DFT results

With r2SCANh, we obtain for Bi3InNb12O36 in Cm a net magnetization of 0.00 μB/atom.
With r2SCAN+U, we obtain for the rubidium potassium chromium oxide RbK2CrO4 in Fmm2 (remark: the magnetic order is undecided) a net magnetization of 0.00 μB/atom.
Calculations on ordered Zr0.75Ti0.25 in Pm-3m with r²SCAN yield a net magnetization of 0.00 μB/atom.
Calculations on BiSnO2Cl in I4mm with r2SCAN+rVV10 yield a net magnetization of 0.00 μB/atom.
Calculations on the Ta-W compound Ta2W5 in R-3m with LDA yield a net magnetization of 0.00 μB/atom.
With r2SCAN+rVV10, we obtain for perovskite RbCaH3 a net magnetization of 0.00 μB/atom.
Calculations on the Sc-Ni-Ir compound Sc4Ni3Ir in Pmmm with r²SCAN yield a net magnetization of 0.00 μB/atom.
Calculations on the thulium nickel arsenide Tm2Ni12As7 in P-6 with r²SCAN (remark: 4f moments left out) yield a net magnetization of 0.00 μB/atom.
With r²SCAN, we obtain for the barium yttrium selenide BaY2Se4 in Pnma a net magnetization of 0.00 μB/atom.
With r²SCAN, we obtain for Ba4In2Te2Se5 in P4/mbm a net magnetization of 0.00 μB/atom.
With r²SCAN, we obtain for Tl2Ir2O7 in Fd-3m a net magnetization of 0.18 μB/atom.
Calculations on the niobium germanide NbGe in P2_13 with PBEsol yield a net magnetization of 0.00 μB/atom.
With revTPSS, we obtain for the Nb-Pd-Ga compound Nb6PdGa in Pm-3 a net magnetization of 0.00 μB/atom.
With r²SCAN, we obtain for BeCdGe2P4 in I-4 a net magnetization of 0.00 μB/atom.
Calculations on the Y-Mn-Ni compound Y3MnNi8 in R3m with r²SCAN yield a net magnetization of 0.43 μB/atom.
With r²SCAN, we obtain for the cerium silicide CeSi2 in I4_1/amd (remark: the magnetic order is undecided) a net magnetization of 0.30 μB/atom.